Relaxed structures from a DFT study of As on O's site at the perfect basal screw dislocation in ZnO (P63mc)

They can include metastable forms and reference structures, such as a clean host or a free molecule. Learned potentials proposed many of the starting structures, and made any amorphous part.

The defect in the dipole's cell (AsO287Zn288, charge +1), relaxed in r2SCAN:
576
Lattice="16.8602 -15.5683 1.6174 16.7856 15.5684 -1.618 0 0 12.941" pbc="T T T"
O 23.582 7.478 -0.755
Zn 10.504 8.049 -0.616
O 21.76 4.861 -0.454
O 12.368 7.453 -0.452
Zn 21.725 8.107 -0.533
O 21.72 10.08 -0.496
Zn 12.374 5.477 -0.392
O 17.983 7.465 -0.417
Zn 16.114 8.086 -0.387
O 16.112 10.06 -0.378
Zn 12.375 10.676 -0.445
Zn 17.978 10.69 -0.391
Zn 21.747 2.903 -0.303
O 16.124 4.868 -0.316
Zn 17.988 5.492 -0.344
O 17.967 12.663 -0.304
Zn 16.098 13.279 -0.281
O 12.343 2.274 -0.192
O 17.976 2.27 -0.176
Zn 16.107 2.897 -0.147
O 16.129 -0.316 0.124
Zn 17.991 0.305 0.117
Zn 12.377 0.312 0.186
O 3.933 2.284 0.209
Zn 30.114 2.902 0.176
O 17.996 -2.911 0.321
Zn 16.124 -2.288 0.299
O 12.382 -2.902 0.371
O 21.605 -0.367 0.376
O 10.533 -0.3 0.404
O 26.46 2.403 0.384
Zn 21.7 -2.315 0.481
Zn 7.714 2.864 0.46
O 10.522 -5.478 0.649
Zn 10.524 -2.265 0.565
O 7.714 4.845 0.6
Zn 26.42 5.507 0.553
Zn 23.576 -4.958 0.785
O 23.576 -2.933 0.794
Zn 6.795 -4.85 0.927
O 24.553 4.913 0.901
Zn 24.52 8.102 0.869
O 27.372 -5.535 1.006
O 6.785 -2.873 0.99
Zn 24.656 2.966 0.95
Zn 9.555 5.45 1.025
O 9.554 7.433 1.001
Zn 27.354 -2.268 1.137
O 20.786 7.466 1.079
Zn 20.778 10.7 1.122
Zn 4.924 -2.271 1.211
O 13.316 4.862 1.224
Zn 20.793 5.496 1.156
O 15.177 7.464 1.23
Zn 13.308 8.076 1.166
Zn 18.918 8.091 1.201
O 13.309 10.052 1.166
O 18.916 10.065 1.224
Zn 15.177 10.677 1.242
O 29.206 -2.916 1.275
O 27.367 -0.3 1.322
Zn 23.342 0.293 1.27
Zn 6.778 0.353 1.283
O 9.488 2.249 1.253
O 20.757 2.271 1.304
O 18.928 4.882 1.281
Zn 15.18 5.49 1.298
O 15.165 12.651 1.335
Zn 18.903 13.287 1.316
O 4.936 -0.298 1.432
Zn 13.294 2.894 1.428
Zn 18.892 2.917 1.439
O 32.962 -0.317 1.503
Zn 1.183 0.311 1.499
Zn 29.239 0.308 1.478
O 15.161 2.275 1.468
O 15.192 -13.294 1.747
Zn 15.182 0.307 1.734
Zn 18.932 -12.665 1.754
O 13.322 -0.312 1.807
O 18.845 -0.329 1.789
O 29.215 2.265 1.82
Zn 4.877 2.905 1.831
O 18.938 -10.691 1.921
Zn 15.2 -10.075 1.916
O 15.185 -2.908 1.915
Zn 20.643 0.353 1.895
O 13.329 -10.697 1.992
Zn 20.803 -10.079 2.016
O 15.189 -8.102 1.997
Zn 18.924 -7.491 2.016
O 18.916 -5.514 2.018
Zn 15.188 -4.882 2.002
Zn 13.317 -2.282 1.988
Zn 18.905 -2.303 1.952
Zn 9.542 0.331 2.01
Zn 27.391 2.932 2.021
O 20.795 -8.102 2.128
Zn 13.326 -7.469 2.068
O 13.322 -5.497 2.085
Zn 20.779 -4.917 2.14
O 20.768 -2.94 2.101
O 6.711 2.253 2.054
O 9.592 -8.088 2.227
O 9.567 -2.883 2.187
O 27.336 4.892 2.195
Zn 6.759 5.454 2.229
Zn 24.561 -7.521 2.343
Zn 9.583 -4.858 2.266
O 24.569 -5.53 2.366
Zn 24.587 -2.402 2.42
O 23.516 2.15 2.395
O 7.729 -5.49 2.545
O 24.628 -0.447 2.524
Zn 23.581 5.503 2.514
O 23.575 7.469 2.487
Zn 26.441 -4.933 2.635
Zn 7.737 -2.244 2.615
O 10.514 4.846 2.64
Zn 10.504 8.041 2.621
O 26.44 -2.959 2.744
Zn 21.716 8.101 2.7
O 21.719 10.074 2.738
O 3.984 -2.895 2.826
O 21.734 4.857 2.777
Zn 12.374 5.474 2.842
O 12.372 7.449 2.783
O 17.982 7.472 2.819
Zn 16.111 8.087 2.85
Zn 12.375 10.659 2.792
Zn 17.979 10.686 2.843
Zn 30.158 -2.303 2.899
O 7.786 -0.273 2.86
Zn 10.487 2.882 2.874
Zn 21.728 2.891 2.905
O 16.116 4.873 2.918
Zn 17.979 5.502 2.897
O 16.111 10.061 2.86
O 17.97 12.66 2.932
Zn 26.409 0.292 2.975
O 12.343 2.271 3.044
Zn 16.1 13.274 2.958
O 2.127 -0.309 3.115
O 30.172 -0.333 3.085
Zn 3.989 0.329 3.058
Zn 32.035 0.3 3.129
O 17.959 2.281 3.059
Zn 16.088 2.905 3.089
O 17.999 -13.292 3.371
Zn 16.134 -12.672 3.363
O 16.088 -0.318 3.372
Zn 12.373 0.31 3.418
Zn 17.93 0.325 3.394
O 3.935 2.279 3.447
Zn 30.149 2.903 3.434
O 16.132 -10.7 3.534
Zn 17.999 -10.078 3.54
Zn 16.104 -2.29 3.539
O 21.783 -0.322 3.458
O 21.751 -10.689 3.631
Zn 12.416 -10.057 3.617
O 17.991 -8.104 3.636
Zn 16.123 -7.482 3.615
O 16.117 -5.508 3.623
Zn 17.982 -4.892 3.637
O 12.378 -2.909 3.606
O 17.971 -2.917 3.569
O 10.528 -0.3 3.637
O 26.323 2.224 3.565
O 12.387 -8.089 3.687
Zn 21.745 -7.51 3.746
O 21.742 -5.529 3.747
Zn 12.382 -4.881 3.702
Zn 21.726 -2.329 3.692
Zn 7.716 2.855 3.699
Zn 10.524 -2.264 3.799
O 7.718 4.834 3.841
Zn 26.352 5.48 3.799
Zn 10.521 -7.472 3.857
O 10.518 -5.497 3.888
O 23.609 -8.13 3.957
Zn 23.601 -4.94 3.989
O 23.574 -2.957 4.021
Zn 23.58 0.115 4.071
Zn 24.491 2.794 4.071
O 24.511 4.77 4.111
Zn 24.51 8.114 4.103
O 27.376 -5.55 4.244
Zn 6.791 -4.851 4.16
O 6.785 -2.874 4.226
O 9.555 7.428 4.24
Zn 9.557 5.446 4.263
O 20.782 7.463 4.315
Zn 4.923 -2.272 4.447
Zn 27.373 -2.308 4.375
Zn 20.782 5.492 4.389
Zn 13.307 8.071 4.404
Zn 18.916 8.093 4.439
O 13.31 10.045 4.408
Zn 20.779 10.697 4.357
O 29.231 -2.937 4.517
Zn 6.778 0.351 4.52
O 9.491 2.246 4.493
O 20.753 2.256 4.52
O 13.312 4.863 4.462
O 18.919 4.878 4.516
Zn 15.176 5.491 4.537
O 15.177 7.463 4.467
O 18.916 10.066 4.461
Zn 15.175 10.677 4.48
O 27.398 -0.343 4.562
O 15.166 12.651 4.575
Zn 18.903 13.286 4.553
O 4.936 -0.3 4.669
O 32.969 -0.323 4.745
Zn 1.188 0.308 4.738
Zn 29.242 0.302 4.706
O 15.152 2.278 4.707
Zn 13.285 2.897 4.666
Zn 18.897 2.912 4.671
O 15.214 -13.301 4.99
Zn 18.934 -12.668 4.989
O 13.303 -0.315 5.047
O 18.924 -0.32 4.98
Zn 15.154 0.313 4.982
Zn 20.763 0.328 5.039
O 29.166 2.267 5.031
Zn 4.878 2.905 5.068
O 13.34 -10.699 5.234
O 18.939 -10.695 5.157
Zn 15.207 -10.073 5.155
O 15.189 -8.101 5.235
Zn 18.931 -7.487 5.25
Zn 15.182 -4.886 5.239
O 15.173 -2.913 5.157
Zn 13.308 -2.284 5.225
Zn 18.912 -2.298 5.177
Zn 9.545 0.33 5.248
Zn 27.307 2.882 5.175
Zn 20.804 -10.081 5.251
Zn 13.324 -7.475 5.308
O 13.316 -5.503 5.323
O 18.93 -5.51 5.25
O 20.778 -2.917 5.311
O 6.711 2.252 5.293
O 20.797 -8.107 5.363
Zn 20.793 -4.9 5.361
O 9.569 -2.881 5.422
O 27.312 4.845 5.403
O 9.569 -8.115 5.467
Zn 9.582 -4.854 5.498
O 24.691 -0.44 5.534
Zn 6.76 5.455 5.463
Zn 24.561 -7.522 5.574
O 24.572 -5.537 5.592
Zn 24.591 -2.407 5.626
O 23.508 2.115 5.735
Zn 23.576 5.472 5.713
O 23.575 7.444 5.709
O 7.727 -5.485 5.78
Zn 7.737 -2.243 5.85
Zn 26.44 -4.94 5.866
O 10.516 4.844 5.88
Zn 10.504 8.049 5.856
Zn 21.72 8.096 5.932
O 26.439 -2.966 5.989
O 21.726 4.844 6.007
O 12.37 7.449 6.023
O 21.721 10.069 5.973
Zn 12.373 10.662 6.026
O 3.985 -2.897 6.062
Zn 30.16 -2.3 6.139
O 7.789 -0.273 6.096
Zn 10.49 2.881 6.115
Zn 21.707 2.876 6.14
Zn 12.375 5.475 6.084
Zn 17.974 5.501 6.132
O 17.979 7.471 6.056
Zn 16.109 8.087 6.087
O 16.111 10.061 6.097
Zn 17.977 10.688 6.08
Zn 26.435 0.276 6.195
O 16.113 4.871 6.155
O 17.968 12.662 6.169
Zn 16.099 13.277 6.195
O 30.169 -0.329 6.323
Zn 3.99 0.332 6.295
O 12.348 2.274 6.287
O 17.956 2.273 6.284
Zn 16.088 2.903 6.324
O 2.13 -0.311 6.353
Zn 32.032 0.301 6.364
O 18.009 -13.294 6.611
Zn 16.149 -12.67 6.606
O 16.101 -0.319 6.59
O 21.752 -0.324 6.647
Zn 17.951 0.312 6.579
Zn 30.128 2.901 6.638
Zn 12.377 0.313 6.667
O 3.937 2.282 6.686
O 16.141 -10.699 6.771
Zn 12.387 -10.075 6.843
Zn 18.006 -10.074 6.776
O 12.378 -2.905 6.849
O 17.976 -2.919 6.791
Zn 16.109 -2.291 6.769
O 26.331 2.219 6.784
O 21.752 -10.689 6.868
O 12.377 -8.103 6.919
O 17.994 -8.1 6.869
Zn 16.126 -7.48 6.85
O 16.12 -5.507 6.857
Zn 12.382 -4.877 6.938
Zn 17.985 -4.893 6.865
Zn 21.735 -2.308 6.915
O 10.531 -0.296 6.878
Zn 23.578 0.313 6.937
Zn 7.715 2.862 6.937
Zn 21.747 -7.506 6.975
O 21.745 -5.525 6.972
Zn 10.524 -2.26 7.037
Zn 26.374 5.505 7.011
Zn 10.518 -7.466 7.075
O 10.518 -5.494 7.117
O 7.715 4.842 7.081
O 23.608 -8.13 7.192
Zn 23.603 -4.923 7.198
O 23.578 -2.944 7.231
Zn 24.532 2.885 7.283
O 24.525 4.841 7.336
Zn 24.511 8.116 7.32
Zn 6.788 -4.843 7.395
O 27.371 -5.542 7.487
O 6.784 -2.869 7.461
Zn 9.556 5.45 7.498
O 9.551 7.433 7.473
O 20.78 7.468 7.546
Zn 27.369 -2.299 7.61
Zn 20.773 5.498 7.613
Zn 13.31 8.074 7.64
O 13.31 10.049 7.644
Zn 20.778 10.698 7.589
Zn 4.922 -2.268 7.682
O 9.49 2.251 7.731
O 13.319 4.862 7.701
O 18.914 4.874 7.749
O 15.179 7.461 7.706
Zn 18.912 8.093 7.675
O 18.915 10.066 7.697
Zn 15.176 10.678 7.716
O 29.223 -2.933 7.756
O 27.382 -0.333 7.811
Zn 6.78 0.354 7.755
O 20.737 2.264 7.765
Zn 15.184 5.487 7.781
O 15.162 12.652 7.812
Zn 18.904 13.29 7.788
O 4.938 -0.297 7.905
Zn 29.231 0.302 7.943
Zn 13.301 2.894 7.907
Zn 18.877 2.908 7.903
O 32.967 -0.319 7.982
Zn 1.186 0.312 7.972
O 15.17 2.276 7.951
O 15.201 -13.298 8.216
Zn 18.938 -12.663 8.229
O 18.875 -0.335 8.189
Zn 15.193 0.308 8.223
Zn 20.702 0.323 8.202
O 13.331 -0.308 8.285
O 29.188 2.268 8.255
Zn 4.881 2.915 8.304
O 18.943 -10.69 8.394
Zn 15.201 -10.074 8.384
O 15.187 -2.907 8.395
Zn 18.915 -2.305 8.403
Zn 27.347 2.916 8.361
O 13.334 -10.7 8.454
Zn 20.808 -10.073 8.485
O 15.189 -8.1 8.467
Zn 13.324 -7.474 8.531
Zn 18.929 -7.485 8.485
O 18.924 -5.509 8.485
Zn 15.188 -4.881 8.474
O 20.781 -2.932 8.523
Zn 13.32 -2.278 8.461
O 24.62 -0.322 8.532
Zn 9.545 0.335 8.487
O 6.711 2.254 8.529
O 20.799 -8.097 8.597
O 13.322 -5.501 8.555
Zn 20.789 -4.906 8.579
O 27.33 4.876 8.615
O 9.577 -8.096 8.693
Zn 9.581 -4.849 8.728
O 9.568 -2.876 8.656
Zn 6.762 5.479 8.701
Zn 24.562 -7.514 8.8
O 24.567 -5.526 8.812
Zn 24.574 -2.283 8.795
O 23.495 2.294 8.934
Zn 23.56 5.528 8.927
O 23.57 7.492 8.936
O 7.728 -5.482 9.008
Zn 26.425 -4.9 9.09
Zn 7.737 -2.241 9.086
O 10.514 4.854 9.118
Zn 10.502 8.057 9.081
O 26.391 -2.922 9.219
O 21.717 4.888 9.242
Zn 21.709 8.107 9.167
O 21.717 10.08 9.208
O 3.984 -2.896 9.295
O 7.789 -0.271 9.332
Zn 12.375 5.479 9.317
O 12.365 7.456 9.257
O 17.985 7.464 9.295
Zn 16.116 8.085 9.323
O 16.113 10.06 9.332
Zn 12.372 10.672 9.256
Zn 17.978 10.691 9.315
Zn 30.157 -2.296 9.375
Zn 26.362 0.342 9.4
Zn 10.49 2.89 9.351
Zn 21.663 2.929 9.377
O 16.129 4.865 9.395
Zn 17.994 5.491 9.382
O 17.967 12.664 9.403
Zn 16.098 13.28 9.429
Zn 3.989 0.336 9.529
O 12.345 2.274 9.519
O 17.991 2.267 9.544
O 2.129 -0.307 9.588
O 30.165 -0.326 9.558
Zn 32.028 0.305 9.599
Zn 16.119 2.893 9.568
O 17.998 -13.29 9.843
Zn 16.134 -12.67 9.836
O 16.142 -0.312 9.838
O 21.606 -0.347 9.817
Zn 18.013 0.299 9.846
Zn 23.375 0.446 9.798
Zn 12.38 0.313 9.896
O 3.934 2.287 9.918
Zn 30.12 2.903 9.879
O 16.135 -10.698 10.002
Zn 18.001 -10.073 10.01
O 17.997 -2.907 10.037
Zn 16.126 -2.285 10.008
O 26.384 2.289 9.976
O 21.757 -10.678 10.103
Zn 12.409 -10.061 10.071
O 17.993 -8.099 10.104
Zn 16.125 -7.477 10.083
O 16.126 -5.502 10.092
Zn 17.992 -4.883 10.104
O 12.383 -2.9 10.08
Zn 21.708 -2.298 10.134
O 10.535 -0.297 10.112
O 12.385 -8.09 10.151
Zn 21.743 -7.496 10.211
O 21.739 -5.508 10.207
Zn 12.39 -4.87 10.17
Zn 7.716 2.868 10.17
Zn 26.418 5.559 10.228
Zn 10.529 -7.444 10.299
O 10.522 -5.475 10.347
Zn 10.526 -2.262 10.272
O 7.716 4.849 10.311
O 23.612 -8.099 10.431
Zn 23.588 -4.917 10.389
O 23.595 -2.88 10.435
Zn 24.62 3.045 10.377
O 24.549 4.967 10.546
Zn 6.79 -4.849 10.63
Zn 24.511 8.112 10.564
O 27.365 -5.527 10.703
O 6.784 -2.872 10.695
Zn 9.551 5.473 10.729
O 9.54 7.463 10.704
Zn 27.356 -2.264 10.823
O 20.786 7.475 10.791
Zn 20.78 10.702 10.828
Zn 4.923 -2.269 10.916
O 13.318 4.863 10.932
Zn 20.796 5.508 10.876
O 15.176 7.462 10.937
Zn 13.309 8.079 10.873
Zn 18.918 8.098 10.911
O 13.304 10.055 10.874
O 18.916 10.07 10.931
Zn 15.173 10.68 10.948
O 29.202 -2.922 10.988
O 27.346 -0.308 11.013
Zn 6.779 0.356 10.989
O 9.487 2.249 10.962
O 20.825 2.235 11.045
O 18.945 4.853 10.992
Zn 15.183 5.487 11.008
O 15.156 12.655 11.043
Zn 18.904 13.29 11.022
O 4.937 -0.297 11.138
Zn 13.299 2.895 11.136
O 32.963 -0.316 11.216
Zn 1.183 0.312 11.207
Zn 29.211 0.309 11.162
O 15.165 2.275 11.178
Zn 18.947 2.877 11.157
Zn 15.19 0.308 11.446
O 15.194 -13.294 11.452
Zn 18.932 -12.663 11.461
O 13.33 -0.308 11.516
O 18.97 -0.311 11.465
O 29.17 2.274 11.498
Zn 4.879 2.915 11.537
O 18.94 -10.69 11.628
Zn 15.203 -10.072 11.619
O 15.189 -2.906 11.624
Zn 18.938 -2.284 11.65
Zn 20.866 0.275 11.567
Zn 27.328 2.948 11.621
O 13.335 -10.697 11.69
Zn 20.804 -10.073 11.719
O 15.19 -8.099 11.701
Zn 18.927 -7.483 11.72
O 18.933 -5.506 11.721
Zn 15.19 -4.879 11.707
Zn 13.322 -2.278 11.695
Zn 9.544 0.333 11.719
O 20.797 -8.096 11.829
Zn 13.326 -7.468 11.768
O 13.324 -5.496 11.789
Zn 20.794 -4.897 11.829
O 20.811 -2.918 11.773
O 6.71 2.256 11.76
O 27.329 4.907 11.847
O 9.592 -8.051 11.923
O 9.568 -2.879 11.891
Zn 6.761 5.479 11.93
Zn 24.554 -7.463 12.039
Zn 9.582 -4.855 11.967
As 24.186 0.621 12.012
O 24.55 -5.438 12.054
Zn 24.53 -2.73 12.081
O 23.727 2.486 12.146
O 7.727 -5.481 12.247
Zn 23.611 5.505 12.205
Zn 26.464 -4.934 12.334
Zn 7.737 -2.244 12.32
O 10.512 4.855 12.342
O 26.396 -2.916 12.445
O 3.985 -2.893 12.531
Zn 30.152 -2.289 12.602
O 7.788 -0.272 12.566
Zn 10.488 2.89 12.578
Zn 26.486 0.452 12.688
O 2.128 -0.307 12.821
O 30.149 -0.317 12.783
Zn 3.989 0.333 12.762
Zn 32.018 0.306 12.831
O 17.996 -13.289 13.077
Zn 16.132 -12.669 13.07
O 16.132 -10.697 13.238
Zn 17.999 -10.074 13.245
O 21.755 -10.677 13.337
Zn 12.415 -10.055 13.31
O 17.992 -8.1 13.337
Zn 16.123 -7.479 13.319
O 16.124 -5.504 13.326
Zn 17.99 -4.888 13.336
O 12.39 -8.085 13.389
Zn 21.735 -7.506 13.449
Zn 12.388 -4.873 13.406
O 21.729 -5.519 13.455
Zn 10.529 -7.45 13.554
O 23.611 -8.098 13.653
